Calculated properties

When antimony in silver at −1.5 GPa and 410 °C is calculated with PBEsol barriers and modes in the five-frequency model (remark: positive pressure is hydrostatic tension), the log10 of the solute diffusion coefficient in cm²/s is -14.40. We ran r2SCAN on AlGa₇Be₃I₁₆ (P1) and found that its D_calc is 4.16 g/cc, its signed distance to the hull of all other phases (positive above) is 58 meV/atom and its cohesive energy per atom is 2.53 eV/atom. When GaCuMg (Imma) is calculated with r2SCAN, the formation enthalpy is -0.2 eV/atom. We ran r²SCAN+rVV10 on Pb₂Pt₃ (P3̄m1) and found that its magnetization M is 0.0 μB/atom. When a (111)-oriented surface of Os₂CaB₂ (Fddd) is calculated with PET-MAD, the adsorption energy of intact N₂ from a machine-learned potential, with geometries optimized by the same potential is -1.66 eV. We ran VASP (PBE+U) on the lithium–oxygen defect pair in the Al₂₀Ga₁₆N₃₆ lattice and found that its defect level (VBM = 0) is 1.130 eV, its hole capture barrier ΔE_b is 0.125 eV and its temperature of the DLTS peak is 485 K. We ran VASP (PBEsol with hybrid band edges) on GaSb with 33% AlSb, doped with 10^19.6 cm⁻³ Ge, grown at 700 °C with anion share 0 and found that its log₁₀ of the free-hole density n_h in cm⁻³ is 19.58, its log10 concentration at the solubility limit (at./cm³) is 20.31 and its dopant supersaturation is -0.235 eV. When a (101̄2)-oriented surface of AlB2-type ScB₂ is calculated with PBE, the specific surface energy is 2.9 J m⁻². We ran our DFT code (PBEsol) on TiN: the TiN(001) surface with 2 Cl and 1 H added, and 1 Ti removed, structure 6094ad and found that its energy relative to the starting structure is 0.32 eV. We ran r²SCAN+rVV10 on BaNH (Cmcm) and found that its magnetization M is 0.0 μB/atom. When CsPH₂ (Imm2) is calculated with r2SCAN, the formation enthalpy is -0.4 eV/atom. When the lithium–oxygen defect pair in the GaN lattice is calculated with VASP (PBE+U), the defect level (VBM = 0) is 0.8984 eV, the PL emission energy is 1.83 eV and the radiative electron capture coefficient is 0.190 10⁻¹³ cm³/s. We ran r2SCAN on Al₂BAs₃O₁₂ (C2) and found that its formation enthalpy is -2.0 eV/atom. When NC–Si–Si(O)–CN dimers at +1% strain is calculated with PBE, the strain plus steric repulsion energy is 1.44 eV per dimer and the ionization energy is 8.21 eV. When a (112̄1)-oriented surface of Pt₅Th (P6/mmm) is calculated with r²SCAN+rVV10, the specific surface energy is 2.0 J m⁻². We ran r2SCAN on RbKSnO3 (C2/c) and found that its shallow-donor binding energy in the hydrogenic effective-mass approximation is 97.82 meV, its effective donor Bohr radius a_D is 7.9 Å and its effective static dielectric constant seen by a point charge is 10.4. We ran r2SCAN on Hᵢ in Ga₅IrHf₃ (P6̄2m) and found that its E_bind (single H interstitial) is -0.73 eV, its excess volume of the cell with one added H atom over the pristine cell is 3.4 Å3 and its M_tot(host cell + one H atom) − M_tot(host cell) is 0.00 μ_B. When ordered NbO₂Br₀.₅Cl₀.₅ (Pmn2₁) is calculated with r²SCAN+rVV10, the formation enthalpy is -2.4 eV/atom. When V3ReRu4Ge2 (R-3m) is calculated with r2SCAN, the volume is 13 Å³/atom. When InOF (Fddd) is calculated with r2SCAN, the calculated E_gap is 2.1 eV. We ran VASP (PBE) on the Cu/Pd(100) system at a strain of −2%, a growth temperature of 400 K and a deposition flux of 2 monolayers/s and found that its diffusion barrier on the terrace is 0.631 eV, its barrier for diffusion down a step is 0.490 eV, its common logarithm of the number of islands per square centimeter is 12.86, its exposed seed area fraction after 1 ML of deposition is 1.84 % and its atoms incorporated in the seed via site exchange is 0.0 %. When GeH2(NMe2)2, 120 °C is calculated with B3LYP-D3(BJ) energies with OrbMol vibrations in transition-state theory, the log₁₀ of the oxide selectivity S_oxide is 8.22. We ran r2SCAN on a (131)-oriented surface of NiScSi₂ (Cmcm) and found that its r²SCAN adsorption energy E_ads of molecularly adsorbed CH₄ is -0.17 eV and its r2SCAN dissociative adsorption energy of CH₄ (adjacent fragments) is 0.12 eV. We ran r2SCAN on RhTlSe₂ (R3̄m) and found that its D_calc is 8.46 g/cc, its cohesive energy per atom is 3.61 eV/atom and its electronic density of states at the Fermi level N(E_F) is 0.291 per eV per atom. We ran our DFT code (LDA) on Ga in Si(001) under +3.5% strain exposed to Sb at Δμ_Sb = −0.44 eV and found that its surface energy (E_surf) is 0.865 J m⁻², its chemical potential for surface clearing is -0.960 eV, its avg. surface stress is 0.400 N/m, its distance from a phase boundary is 0.47 eV and its energy of segregation is -0.497 eV. We ran r2SCAN on MnCuBiO₆ (P312) and found that its maximum local moment m_max is 2.40 μ_B, its volume magnetization μ_0M is 0.12 T, its magnitude of the spin polarization at the Fermi level is 51 % and its energy of the lowest non-ferromagnetic order relative to the ferromagnetic state is -58 meV per magnetic atom. We ran r2SCAN on Y3ThN4 (Pm-3m) and found that its signed distance to the hull of all other phases (positive above) is 5 meV/atom and its electronic density of states at the Fermi level N(E_F) is 0.17 per eV per atom. We ran our DFT code (PBEsol) on the 4H-SiC cell containing 2 extra O and 1 extra H (structure no. 729761) and found that its energy relative to the starting structure is -3.42 eV. We ran PBE on a (111)-oriented surface of C49 TiSi₂ and found that its specific surface energy is 1.6 J m⁻². We ran r2SCAN on Ni₂Ca (P6/mmm) and found that its volume is 18 Å³/atom. We ran r2SCAN on Ni5Cu2 (Immm) and found that its magnetization M is 0.5 μB/atom. We ran r2SCAN on V₄Lu₃PbO₁₆ (I4̄) (gap: HSE06, wavelength: 589, thickness: 500) and found that its calculated Kane energy at the minimum direct band gap is 0.01 eV.